* gallium monoxide (space group #44): r2SCAN meta-GGA static relative permittivity 7.6
* ZrMgSe₂ (space group #194): r2SCAN meta-GGA static relative permittivity 17.6
* CaTi5O11 (space group Pnma): r2SCAN meta-GGA static relative permittivity 31.4
* Ag2SnF8 (space group C2/m): r2SCAN and HSE06 static relative permittivity 6.8
* FeCu₂F₉ (space group #164): r2SCAN+U and HSE06 static relative permittivity 7.3
* Al₂YN₃ (space group #36): r2SCAN meta-GGA static relative permittivity 12.7
* NiRb₂O₂ (space group #139): r2SCAN+U and HSE06 static relative permittivity 6.4
* monoclinic hafnium molybdate (space group #15): r2SCAN meta-GGA static relative permittivity 12.7